MoONCl2/β-Mo2N(001) (mixed Mo/N termination) by rev-vdW-DF2 => d_min(Mo_ads-Mo_surf) 2.72 Å, d_min(Cl–Mo), adsorbate Cl to surface Mo 2.46 Å, d_min(N–Mo), adsorbate N to surface Mo 1.96 Å, d_min(O–Mo), adsorbate O to surface Mo 1.91 Å, longest Mo–Cl bond in the adsorbed species 2.63 Å, length of the Mo–N bond in the adsorbed state 1.78 Å
Mo((CH3)3CN)2 adsorbed on Mo(321) by rev-vdW-DF2 => d_min(Mo_ads-Mo_surf) 2.42 Å, d_min(N–Mo), adsorbate N to surface Mo 2.10 Å, largest C-C bond length inside the adsorbate 1.54 Å, longest Mo–N bond in the adsorbed species 2.08 Å, length of the C–N bond in the adsorbed state 1.50 Å
Mo(ads) as an atomic adsorbate on Si-terminated Mo3Si(110) by rev-vdW-DF2 => d_min(Mo_ads-Mo_surf) 2.37 Å, d_min(Mo–Si), adsorbate Mo to surface Si 2.54 Å
MoO adsorbed on the Si-terminated (10-11) surface of hexagonal MoSi2 by rev-vdW-DF2 => d_min(Mo_ads-Mo_surf) 2.36 Å, d_min(Mo–Si), adsorbate Mo to surface Si 2.42 Å, d_min(O–Si), adsorbate O to surface Si 1.70 Å, d_min(O–Mo), adsorbate O to surface Mo 2.21 Å, length of the Mo–O bond in the adsorbed state 2.06 Å